Computed values

Task: estimate the PW91 result for Ag1 I6 K2 Tl1 (space group Fm-3m) (at 2 GPa).
Answer: computed Eg 0.00 eV

Task: estimate the revPBE result for As1 Bi3 S3 (space group R3m).
Answer: computed Eg 1.03 eV